Calculated properties

Compound  System  Theory  Remark  Result
amorphous InGaZnO4 (cooled at 270 K/ps)  Zn atom (bonded to 4 O; 3.88 Å from the defect) at an O vacancy holding one H (charge -1; as H on metal; the missing O was bonded to 1 In, 1 Ga and 1 Zn; nearest metals Zn at 1.6 Å, In at 2.0 Å, Ga at 2.5 Å, Zn at 3.1 Å and Zn at 3.5 Å)  r2SCAN meta-GGA  not checked against measurements; a learned potential made the glass; it may ionize in a larger cell; metals trap two of the electrons, and in HSE06 such forms are almost never as stable as charge +1; includes a lasting rearrangement of the glass; without the cell's charged background, about 0.2 eV higher per unit of positive charge; with the core hole its sign may differ  initial-state ΔBE(Zn 1s) vs. the Zn mean in the defect-free film 0.29 eV; initial-state Zn 1s core-level binding energy shift relative to the same atom in the defect-free structure 0.04 eV
rock-salt MgO with 6 Be for Mg in 16 formula units  lowest arrangement found, stress-free, space group P1, pseudocubic axes a ≤ b ≤ c  r²SCAN+rVV10  this method missed its lab check; the rock-salt cell is probably only metastable; the rock-salt cell is far from its ideal form  soft-mode frequency (E ∥ a) 437 cm⁻¹; wavenumber of the soft transverse optical phonon polarised along b 610 cm⁻¹; c-axis soft-mode frequency 163 cm⁻¹; soft-mode share of the a-axis lattice permittivity 0.08; soft-mode fraction of the ionic dielectric tensor component ε_ion,bb 0.07; soft-mode fraction of the ionic dielectric tensor component ε_ion,cc 0.20
aqueous conversion of [YF2(OH)(H2O)4] (capped octahedral, singlet) to [YF2(OH)(H2O)3] (octahedral, singlet)  atom balance closed with H2O(liq)  ωB97M-V/SMD//B3LYP-D4 with no outer waters  not checked against measurements  standard Gibbs energy change at 25 °C -10.9 kJ/mol
reaction Pt(acac)* → Pt* + acac* on Pt(111)  acac: acetylacetonate  harmonic transition-state theory on RPBE//rev-vdW-DF2  -  log10(k_1/s⁻¹), forward step, T = 200 °C -3.0; log10(k_1/s⁻¹), forward step, T = 300 °C -0.4; log10(k_1/s⁻¹), forward step, T = 400 °C 1.5; log10 of the reverse rate constant in s⁻¹ at 300 °C, per site at unit coverages 13.1
unsupported (211) nanosheet comprising 5 cationic layers of antipolar Pbca-HfO2  Miller indices referred to a 10.0 × 5.2 × 5.0 Å cell, under -3% biaxial strain, clean surfaces  r²SCAN on r²SCAN+rVV10 geometries  not checked against measurements  surface energy γ (mean of both faces, relative to the equally strained crystal) 1.18 J m⁻²; formation energy from unstrained monoclinic (P21/c) bulk 458.0 meV per cation; energy of the equally strained parent crystal relative to the unstrained bulk monoclinic (P21/c) phase 147.1 meV per cation; size of the vacuum-level shift from one face to the other 0.00 eV
single Pt atom on S-deficient freestanding monolayer 1H-MoS2, two neighbouring S atoms removed from the top surface  -  HSE06+rVV10 on r²SCAN+rVV10 geometries  not checked against measurements  crossing barrier from the upper face to the lower face, with the landed adatom as initial state 4.03 eV; energy barrier for penetration through the sheet from below, measured from the landing site 1.21 eV
RuO4 adsorbed on amorphous SiO2 with 2.1 OSiMe3 and 2.1 OH per nm²  coverage 0.69 × 10¹⁴ cm⁻², molecular state  r²SCAN+rVV10  distant slab atoms move, so it may depend on the cell's size; one small patch, and a learned potential made the glass; the surface is metastable, as it has a lower form; at best metastable, as a reacted form is lower in r2SCAN+rVV10  q_ads (Bader, net) -0.04 e; adsorption-induced vacuum level shift 0.07 eV
HfCl4 + SiCl2 → Hf(SiCl3)Cl3 (insertion, gas phase)  -  ωB97X-D3(BJ)  -  d(Hf-Cl) for the reacting bond of reactant 1 2.31 Å; Hf–Cl Mayer bond order in the first reactant (reacting bond) 1.17; Hf partial charge in the first reactant (Hirshfeld scheme) 0.66 e